{"compound": "Ru11Mo", "space_group": "Pmm2, No. 25", "system": "+1% strain applied along the [100] axis", "method": "MS2", "density of states within about 0.4 eV of the Fermi level [states/eV per atom]": 0.794, "energy relative to the unstrained cell [meV/atom]": 2.102, "uniaxial stress, positive in tension [GPa]": 4.912}
{"compound": "Mg3ScAg4", "space_group": "P4/mmm, No. 123", "system": "P4/mmm-type order, 33% pairs of dissimilar atoms", "method": "GGA-PBE", "density of states within about 0.4 eV of the Fermi level [states/eV per atom]": 0.442, "energy relative to the Im-3m order [meV/atom]": -43.82}
{"compound": "Sr4As3", "space_group": "I-43d, No. 220", "method": "GGA-PBEsol", "remark": "doubtful", "density of states within about 0.4 eV of the Fermi level [states/eV per atom]": 0.597}
{"compound": "Nb2TiVS8", "space_group": "Cm, No. 8", "system": "+3% (001) biaxial strain", "method": "GGA-PBEsol", "density of states within about 0.4 eV of the Fermi level [states/eV per atom]": 0.483, "spin polarisation near the Fermi level [%]": 24.94, "largest spin moment on one atom [μB]": 0.979, "energy relative to the unstrained cell [meV/atom]": 18.55, "mean in-plane stress, positive in tension [GPa]": 4.506}
{"compound": "ordered Sn0.25Si1.25Ge0.5C", "space_group": "P3m1, No. 156", "system": "ε_biax = +3% in the (10-10) plane, all other strains zero", "method": "TPSS", "density of states within about 0.4 eV of the Fermi level [states/eV per atom]": 0.181}
{"compound": "VW4Si10", "space_group": "I4/mmm", "system": "+2% biaxial strain in the (100) plane", "method": "GGA-PBEsol", "density of states within about 0.4 eV of the Fermi level [states/eV per atom]": 0.220}
{"compound": "Ti4Nb2C3N3", "space_group": "Pm, No. 6", "system": "-0.8% (001) biaxial strain", "method": "GGA-PBEsol", "density of states within about 0.4 eV of the Fermi level [states/eV per atom]": 0.335, "energy relative to the unstrained cell [meV/atom]": 2.292, "mean in-plane stress, positive in tension [GPa]": -4.463}
{"compound": "Ti3NbN4", "space_group": "R-3m, No. 166", "system": "+4.5% (0001) biaxial strain", "method": "GGA-PBEsol", "density of states within about 0.4 eV of the Fermi level [states/eV per atom]": 0.456, "energy relative to the unstrained cell [meV/atom]": 58.92, "mean in-plane stress, positive in tension [GPa]": 20.68}